Computed values

1. one Ir atom on substrate-free monolayer 1H-WS2 with one vacant W site: rev-vdW-DF2 on r²SCAN+rVV10 geometries (remark: not checked against measurements; leaving the opening costs more) activation energy for penetration of the sheet from the site where it lands 0.09 eV
2. single Fe atom on unsupported monolayer hexagonal BN with a six-atom ring hole passivated by 6 H, one per rim atom: RPBE on r²SCAN+rVV10 geometries (remark: not checked against measurements; assumes that the spin changes freely) activation energy for penetration of the sheet from the site where it lands 0.37 eV
3. one Ca atom on a free-standing 1H-TaS2 sheet with an O impurity on one S site of the upper surface: r²SCAN+rVV10 on rev-vdW-DF2 geometries (remark: not checked against measurements; noisy, as this method makes the sheet falsely magnetic) penetration barrier from above, relative to the landing site 5.66 eV, out-of-plane diffusion barrier across the sheet from the bottom side, from the landing site 5.15 eV
4. one P atom on free-standing monolayer 1H-MoS2 with two S vacancies, one in each face and as close as they can be: r²SCAN+rVV10 (remark: r2SCAN+rVV10 missed the one such barrier measured; bonds of the sheet break open; only between two bound sites, not for getting free; leaving the opening costs more) barrier to cross the sheet from the site where it first adsorbs 2.10 eV
5. one O atom on free-standing monolayer h-BN with a single B vacancy whose 3 rim atoms are replaced by O: r²SCAN+rVV10 (remark: r2SCAN+rVV10 missed the one such barrier measured; bonds of the sheet break open; changing places with one of the sheet's atoms may be far easier) barrier to cross the sheet from the site where it first adsorbs 1.19 eV, energy of the penetration transition state with respect to the isolated atom -0.51 eV, energy at the through-sheet transition state with respect to half an O2 molecule 2.29 eV, ΔETS (permeation, pristine-sheet adatom reference) 1.03 eV
6. single B atom on a freestanding 1H-WS2 monolayer with one S vacancy in the top surface: r²SCAN+rVV10 (remark: r2SCAN+rVV10 missed the one such barrier measured; bonds of the sheet break open; only between two bound sites, not for getting free) barrier to pass through the sheet from where it lands, from above 2.98 eV, penetration barrier from the lower side, relative to the initially adsorbed state 1.01 eV
7. free-standing defect-free H-phase WSe2 monolayer with one Cr adatom, at 2% biaxial tensile strain: rev-vdW-DF2 on r²SCAN+rVV10 geometries (remark: not checked against measurements; assumes that the spin changes freely) activation energy for penetration of the sheet from the site where it lands 0.79 eV
8. single C atom on a freestanding 1H-WSe2 monolayer with one Se vacancy in the top surface: HSE06-D3(BJ) on r²SCAN+rVV10 geometries (remark: r2SCAN+rVV10 missed the one such barrier measured; bonds of the sheet break open; only between two bound sites, not for getting free; partly strain, at r2SCAN+rVV10's lattice constant) barrier to pass through the sheet from where it lands, from above 5.19 eV, penetration barrier from the lower side, relative to the initially adsorbed state 0.74 eV
9. Nb adatom on free-standing single-layer 1T-PtSe2 with a V_Pt monovacancy: r²SCAN+rVV10 (remark: not checked against measurements; may not be converged; a trap on the path costs more to leave; from below, a trap on the path costs more to leave) penetration barrier from above, relative to the landing site 0.38 eV, out-of-plane diffusion barrier across the sheet from the bottom side, from the landing site 4.09 eV
10. one F atom on free-standing graphene with a six-atom hole (one ring) whose 6 rim atoms each carry one F: RPBE-D3(0) on r²SCAN+rVV10 geometries (remark: r2SCAN+rVV10 missed the one such barrier measured; the atom probably desorbs more easily than it passes; changing places with one of the sheet's atoms may be far easier; changing places with one of the sheet's atoms is probably far easier; partly strain, at r2SCAN+rVV10's lattice constant) barrier to cross the sheet from the site where it first adsorbs 2.55 eV
11. one Br atom on free-standing graphene with a six-atom hole (one ring) whose 6 rim atoms each carry one H: rev-vdW-DF2 on r²SCAN+rVV10 geometries (remark: r2SCAN+rVV10 missed the one such barrier measured; the atom probably desorbs more easily than it passes; partly strain, at r2SCAN+rVV10's lattice constant) barrier to cross the sheet from the site where it first adsorbs 2.26 eV
12. isolated Re atom on defective free-standing ML 1T-SnS2 (one V_S, upper S sublayer): HSE06+rVV10 on r²SCAN+rVV10 geometries (remark: not checked against measurements; a trap on the path costs more to leave; from below, a trap on the path costs more to leave) penetration barrier from above, relative to the landing site 0.73 eV, out-of-plane diffusion barrier across the sheet from the bottom side, from the landing site 1.08 eV
13. one V atom on free-standing monolayer 1H-WSe2 with O in place of one Se of the upper face: rev-vdW-DF2 on r²SCAN+rVV10 geometries (remark: not checked against measurements; the path crosses beside the opening; from below, a trap on the path costs more to leave; assumes that the spin changes freely) penetration barrier from above, relative to the landing site 1.27 eV, out-of-plane diffusion barrier across the sheet from the bottom side, from the landing site 0.98 eV
14. single V atom adsorbed on a free-standing 1H-MoS2 monolayer containing one substitutional Nb at one Mo site: rev-vdW-DF2 on r²SCAN+rVV10 geometries (remark: not checked against measurements; assumes that the spin changes freely) activation energy for penetration of the sheet from the site where it lands 3.08 eV
15. system of one C atom and a single unsupported 1H-WS2 sheet without defects: rev-vdW-DF2 on r²SCAN+rVV10 geometries (remark: r2SCAN+rVV10 missed the one such barrier measured; a trap on the path costs more to leave; the top is a crossing of two spin states, not a saddle; partly strain, at r2SCAN+rVV10's lattice constant) barrier to cross the sheet from the site where it first adsorbs 0.71 eV
16. Pb adatom on free-standing 1H-MoSe2 monolayer with a MoSe_3 vacancy cut from the upper face, one Mo removed with three of its Se neighbours: HSE06+rVV10 on r²SCAN+rVV10 geometries (remark: not checked against measurements; assumes that the spin changes freely; leaving the opening costs more) penetration barrier from above, relative to the landing site 1.09 eV, out-of-plane diffusion barrier across the sheet from the bottom side, from the landing site 1.04 eV